Calculated properties

Calculations on C16H14ClNO3S (P1, #1) with r2SCAN+rVV10 yield an energy of formation of -0.14 eV/atom.
Calculations on K2AuHF6 (P-1, #2) with DFT-r2SCAN yield an energy of formation of -2.11 eV/atom.
Calculations on AlY8 (I4/mmm, #139) with DFT-r2SCAN yield an energy of formation of 0.00 eV/atom.
With r2SCAN+rVV10, we obtain for ScHgCl3 (R-3, #148) an energy of formation of -1.92 eV/atom.
With DFT-r2SCAN, we obtain for CoFe (C2/m, #12) an energy of formation of -0.15 eV/atom.
With DFT-r2SCAN, we obtain for NpPdAgO6 (C2/c, #15) an energy of formation of -1.46 eV/atom.
With DFT-r2SCAN, we obtain for Al5IrZr (P4/mmm, #123) an energy of formation of -0.69 eV/atom.
Calculations on FeCo4La3Sr2O15 (R3m, #160) with r2SCAN+U yield an energy of formation of -2.35 eV/atom.
Calculations on Sn2MgCs3Cl9 (P-3m1, #164) with r2SCAN+rVV10 yield an energy of formation of -1.91 eV/atom.
With DFT-r2SCAN, we obtain for GaCo2V2Sb (I-42d, #122) an energy of formation of -0.22 eV/atom.
Calculations on Rh5RuY6 (Cmmm, #65) with DFT-r2SCAN yield an energy of formation of -0.79 eV/atom.
Calculations on LaPd4Ga (Cmmm) with DFT-r2SCAN yield an energy of formation of -0.83 eV/atom.